Calculated properties

formula  system  method  remark  result
4H-polytype SiC(0001) with a full layer of H, one on each top Si atom  recoil ejection of SiH from the surface, kick 25° from the outward normal at a random open azimuth to the group SiH as a whole, which has 3 Si-C bonds to the surface and whose Si lies 1.49 Å below the highest atom, 0.98 nm² cell at 0 K, one trajectory after a recoil of 14.91 eV  r²SCAN molecular dynamics  -  largest slab-atom displacement at the moment the ejected SiH comes clear 0.39 Å
initially clean TiN(100) surface with H added to a coverage of 1.4 × 10¹⁴ cm⁻²  recoil ejection of TiH from the surface, T = 0 K, supercell area 0.71 nm², one trajectory following a 8.95 eV outward normal recoil of the whole TiH species, with its Ti atom 1.75 Å deeper than the topmost atom and 5 Ti–N bonds to the surface  r²SCAN molecular dynamics  -  largest slab-atom displacement at the moment the ejected TiH comes clear 0.15 Å
Cl/Cu(111) at a coverage of 9.1 atoms/nm²  recoil ejection of CuCl from the surface, CuCl with its shared ligands kicked outward normal to the surface, its Cu bonded to 9 surface Cu and 2 surface Cl atoms, its Cl atoms making 2 bonds to surface Cu, Cu 1.60 Å under the uppermost atom, 0.66 nm², 0 K, one run at 5.297 eV recoil  r²SCAN molecular dynamics  -  largest slab-atom displacement at the moment the ejected CuCl comes clear 2.47 Å
HF-dosed clean amorphous HfO₂, 10.0 HF/nm²  recoil ejection of HF from the surface, HF launched as a whole with 1.57 eV along the outward normal, its F having 1 bond to surface Hf and lying 1.84 Å below the outermost atom, 1.19 nm² surface cell, T = 0 K, single trajectory  r²SCAN molecular dynamics  may be off, as the trajectory didn't conserve energy well; a learned potential made the glass  largest slab-atom displacement at the moment the ejected HF comes clear 0.42 Å
zinc-blende ZnS(110), with one H2S for each top Zn, a third of them split into SH and H  recoil ejection of H2S from the surface, H₂S launched as a whole with 0.8605 eV along the outward normal, its S having 1 bond to surface Zn and lying 0.76 Å below the outermost atom, 1.22 nm² surface cell, T = 0 K, single trajectory  r²SCAN molecular dynamics  -  largest slab-atom displacement at the moment the ejected H₂S comes clear 0.48 Å